Computed values

r²SCAN on HSE06 geometries run on hexagonal boron nitride, complex formed by Al at the B position and Si at the B position, at the measured lattice, charge 0, spin 1/2, about C1 symmetry, nucleus: N with 2 B at 1.43 to 1.44 Å and 1 Si at 1.71 Å, 1.71 Å from the atom with the most spin (remark: in a test radical the isotropic part was over 25% off the all-electron value) finished: a_iso(¹⁴N) = 20.1 MHz, dipolar hyperfine coupling T of ¹⁴N (A∥ = A_iso + 2T) = 2.92 MHz